First-principles data

formula & space group & system & functional & remark & result \\
\hline
4H-SiC & P63mc & Sc on Si's site next to a vacancy of Si, on the quasi-cubic site of Si and the quasi-cubic site of Si, net spin 2 μB at charge -1 and 3 μB at charge -2, in a metastable form at charge -2 & HISS & the same atoms are lower as another defect; the spin is unsure; a lower electronic state was found; the pair isn't bound at some charges; such values missed their lab check & relaxation energy (charge -1, from the geometry of charge -2) 0.24 eV; relaxation energy (charge -2, from the geometry of charge -1) 2.19 eV \\
aluminum nitride (AlN) & - & rhenium substitutional on aluminum, net magnetization 2 μB (q = +2), 1 μB (q = +1) & DD-r²SCAN & such values missed their lab check & relaxation energy (charge +2, from the geometry of charge +1) 0.78 eV; Huang Rhys factor (charge +2, from the geometry of charge +1) 21; effective phonon energy (charge +2, along the +2/+1 configuration coordinate) 30 meV; relaxation energy (charge +1, from the geometry of charge +2) 0.78 eV; Huang Rhys factor (charge +1, from the geometry of charge +2) 21; effective phonon energy (charge +1, along the +2/+1 configuration coordinate) 31 meV \\
beta-Ga2O3 & C2/m & S on O's site next to a vacancy of Ga, on the Ga site with 4 O neighbours at a mean 1.84 Å and the O site with 3 Ga neighbours at a mean 1.87 Å, net spin 0 μB at charge +3 and 1 μB at charge +2 & HISS & it has rearranged away from the named sites; the same atoms are lower as another defect; one charge is never the lowest (negative U); such values missed their lab check & relaxation energy (charge +3, from the geometry of charge +2) 1.76 eV; Huang Rhys factor (charge +3, from the geometry of charge +2) 88; effective phonon energy (charge +3, along the +3/+2 configuration coordinate) 17 meV; effective phonon energy (charge +2, along the +3/+2 configuration coordinate) 23 meV \\
β-silicon nitride & - & technetium substitutional on silicon, net magnetization 0 μB (q = -3), 1 μB (q = -4), metastable geometry for q = -4 & r²SCAN & one charge is never the lowest (negative U); an unsure charge correction; one charge would lose its carrier to a band; such values missed their lab check & relaxation energy (charge -3, from the geometry of charge -4) 1.14 eV; Huang Rhys factor (charge -3, from the geometry of charge -4) 27; effective phonon energy (charge -3, along the -3/-4 configuration coordinate) 37 meV; relaxation energy (charge -4, from the geometry of charge -3) 0.87 eV; Huang Rhys factor (charge -4, from the geometry of charge -3) 22; effective phonon energy (charge -4, along the -3/-4 configuration coordinate) 32 meV \\
HZO (HfZrO4) & Pc & pair made of a magnesium substitutional on hafnium and a hydrogen interstitial defect, net magnetization 0 μB (q = +1), 1 μB (q = 0) & DD-r²SCAN & one charge is never the lowest (negative U); from an extrapolated curve; such values missed their lab check & relaxation energy (charge +1, from the geometry of charge 0) 3.34 eV; relaxation energy (charge 0, from the geometry of charge +1) 4.52 eV \\
diamond cubic Si & Fd-3m & Sn on Si's site next to Te on Si's site, net spin 1 μB at charge +1 and 0 μB at charge 0 & DD-r²SCAN & depends on the cell's size; such values missed their lab check & relaxation energy (charge +1, from the geometry of charge 0) 0.01 eV; Huang Rhys factor (charge +1, from the geometry of charge 0) 0.45; effective phonon energy (charge +1, along the +1/0 configuration coordinate) 32 meV; relaxation energy (charge 0, from the geometry of charge +1) 0.01 eV; Huang Rhys factor (charge 0, from the geometry of charge +1) 0.44; effective phonon energy (charge 0, along the +1/0 configuration coordinate) 31 meV \\
cubic indium sesquioxide & - & pair made of a nitrogen substitutional on oxygen and a hydrogen interstitial defect, net magnetization 1 μB (q = +1), 0 μB (q = 0), metastable geometry for q = +1 & HISS & one charge is never the lowest (negative U); such values missed their lab check & relaxation energy (charge +1, from the geometry of charge 0) 0.96 eV; Huang Rhys factor (charge +1, from the geometry of charge 0) 29; effective phonon energy (charge +1, along the +1/0 configuration coordinate) 29 meV; relaxation energy (charge 0, from the geometry of charge +1) 1.20 eV; Huang Rhys factor (charge 0, from the geometry of charge +1) 32; effective phonon energy (charge 0, along the +1/0 configuration coordinate) 34 meV \\
zinc(II) oxide (ZnO) & - & pair made of a fluorine substitutional on oxygen and a hydrogen interstitial defect, net magnetization 1 μB (q = +1), 0 μB (q = 0) & r²SCAN & one charge is never the lowest (negative U); the pair isn't bound at some charges; from an extrapolated curve; such values missed their lab check & relaxation energy (charge +1, from the geometry of charge 0) 0.71 eV \\